First-principles data

Formula & Symmetry & Case & Method & Result \\
\hline
WMoRuRh & No. 99 & superlattice with a 3 + 3 repeat & PET-OMat-S (machine-learned potential) & volume per atom 14.9 A^3/atom \\
Ti6AgAu & No. 210 & superlattice with a 2 + 2 repeat & PBEsol & ΔHf -0.22 eV/atom \\